DFT results

## Si (silicon), silver on a lattice site, charge -1, spin 1, about C3v symmetry, nucleus: Si with 3 Si at 2.32 to 2.35 Å and 1 Ag at 2.46 Å, 2.46 Å from the atom with the most spin, mean of 3 alike
HSE results
remark: the ground state is unsure
net spin on the atom (in its Voronoi cell): 0.293 electrons
net s spin on the atom (in its PAW sphere): 0.020 electrons
net p spin on the atom (in its PAW sphere): 0.108 electrons
net d spin on the atom (in its PAW sphere): 0.002 electrons